{"formula": "rutile-phase GeO2 (space group P42/mnm) with 2.08% of the Ge atoms replaced by Ta (7.5×10²⁰ cm⁻³)", "case": "neutral dopants in a periodic supercell, undoped r2SCAN lattice parameters, without SOC", "xc": "LAK on r2SCAN geometries", "remark": "not checked against measurements; dopant states pin the Fermi level, so the carrier count is an estimate", "centroid of the third-lowest spin-majority Ta d resonance in the CB relative to E_VBM [eV]": 5.29, "bottom of the third-lowest majority-spin Ta d level in the conduction band (above the valence band edge) [eV]": 5.24, "top of the third-lowest majority-spin Ta d level in the conduction band (above the valence band edge) [eV]": 5.33, "filling of the third-lowest majority-spin Ta d level in the conduction band [%]": 0.0, "share on Ta of the third-lowest majority-spin Ta d level in the conduction band [%]": 65}